Formula, Symmetry, Case, Theory, Remark, Result
Zr5CN4, C2/m, (001) plane strained biaxially by +1%, PBEsol, -, D(E) averaged from about 0.2 eV below to about 0.2 eV above E_F 0.304 states/eV per atom; E_strained − E_unstrained 3.933 meV per atom; mean biaxial stress (tension positive) 5.328 GPa
B2 TiCu, Pm-3m, CsCl-type before relaxation, rSCAN, -, D(E) averaged from about 0.2 eV below to about 0.2 eV above E_F 1.910 states/eV per atom; average band velocity magnitude at E_F 1.940 10⁵ m/s
zinc-blende Sn0.5Ge0.5, -, -, PBEsol, doubtful, D(E) averaged from about 0.2 eV below to about 0.2 eV above E_F 0.043 states/eV per atom
AuCu2Sn, Pmmn, -, PBE, -, D(E) averaged from about 0.2 eV below to about 0.2 eV above E_F 0.271 states/eV per atom
La2FeAl3, R-3m, -, optB88-vdW, -, D(E) averaged from about 0.2 eV below to about 0.2 eV above E_F 0.872 states/eV per atom; electron spin polarization in an energy window around E_F -27.54 %; highest spin moment of any atom 2.485 μB
AuSbTe2, R3m, -, LDA, -, D(E) averaged from about 0.2 eV below to about 0.2 eV above E_F 0.558 states/eV per atom; average band velocity magnitude at E_F 8.780 10⁵ m/s
Cu5NiSn2, Pmm2, -, LDA, -, D(E) averaged from about 0.2 eV below to about 0.2 eV above E_F 0.345 states/eV per atom
zirconium mononitride, P63/mmc, -, PW91, -, D(E) averaged from about 0.2 eV below to about 0.2 eV above E_F 0.277 states/eV per atom